First-principles data

Q: What does WC give for rock salt HfN [#225]?
A: The electronic density of states near the Fermi level (within about 0.2 eV) is 0.312 states/eV per atom and the mean carrier speed at the Fermi energy is 10.70 10⁵ m/s.

Q: What does PBE+D3 give for a 2D sheet of SnCuO2 [#99] (3L) (remark: doubtful)?
A: The electronic density of states near the Fermi level (within about 0.2 eV) is 0.339 states/eV per atom.

Q: What does GGA-PBEsol give for the (10-11) face of Au4Cu [#166] (slab thickness = 5.0 Å)?
A: The electronic density of states near the Fermi level (within about 0.2 eV) is 0.319 states/eV per atom.

Task: estimate the r²SCAN result for the (010) face of Ag2Ni3Sn2 [#8] (slab thickness = 4.0 Å).
Answer: electronic density of states near the Fermi level (within about 0.2 eV) 0.857 states/eV per atom

Q: What does r²SCAN give for a (001) thin film of Ti (ca. 12 Å thick, outermost titanium exchanged for iron)?
A: The electronic density of states near the Fermi level (within about 0.2 eV) is 1.431 states/eV per atom, the spin polarization around the Fermi energy is -48.74 % and the max. atomic spin moment ms is 2.882 μB.

Task: estimate the RPBE result for a (11-20) thin film of Li3InGa (ca. 9 Å thick, outermost indium exchanged for aluminum).
Answer: electronic density of states near the Fermi level (within about 0.2 eV) 0.286 states/eV per atom

Task: estimate the r2SCAN+rVV10 result for TaTe2 [#166].
Answer: electronic density of states near the Fermi level (within about 0.2 eV) 0.591 states/eV per atom and mean carrier speed at the Fermi energy 5.350 10⁵ m/s

Task: estimate the DFT-LDA result for the (010) face of Ta2VCN2 [#38] (slab thickness = 4.5 Å).
Answer: electronic density of states near the Fermi level (within about 0.2 eV) 0.818 states/eV per atom

Task: estimate the rev-vdW-DF2 result for NbSnS2Se2 [Pm].
Answer: electronic density of states near the Fermi level (within about 0.2 eV) 0.401 states/eV per atom

Q: What does GGA-PBEsol give for the (100) face of FeB-type TiSi [#62] (slab thickness = 13.1 Å)?
A: The electronic density of states near the Fermi level (within about 0.2 eV) is 0.551 states/eV per atom.

Task: estimate the r²SCAN result for the (100) face of CoNi2Si6 [#139] (slab thickness = 3.8 Å).
Answer: electronic density of states near the Fermi level (within about 0.2 eV) 0.478 states/eV per atom

Q: What does r²SCAN give for the (001) surface of Mg4Ni3 [C2/m] (10.7 Å film)?
A: The electronic density of states near the Fermi level (within about 0.2 eV) is 0.665 states/eV per atom.

Task: estimate the PBE+D3(BJ) result for In4GaSb5 [#160] (remark: doubtful).
Answer: electronic density of states near the Fermi level (within about 0.2 eV) 0.032 states/eV per atom

Q: What does GGA-PBEsol give for W6Mo [#12]?
A: The electronic density of states near the Fermi level (within about 0.2 eV) is 0.484 states/eV per atom, the Voigt–Reuss–Hill shear modulus is 152.5 GPa, the Hill Young's modulus EH is 394.4 GPa, the VRH Poisson's ratio is 0.293, the longitudinal acoustic velocity (polycrystalline average) is 5.351 km s⁻¹ and the polycrystalline shear wave velocity is 2.896 km s⁻¹.

Task: estimate the GGA-PBEsol result for the (100) surface of NaMnP [P4/nmm] (7.4 Å film).
Answer: electronic density of states near the Fermi level (within about 0.2 eV) 0.645 states/eV per atom, spin polarization around the Fermi energy -58.00 % and max. atomic spin moment ms 2.499 μB

Task: estimate the GGA-PBEsol result for SnGe [#166] (remark: doubtful).
Answer: electronic density of states near the Fermi level (within about 0.2 eV) 0.067 states/eV per atom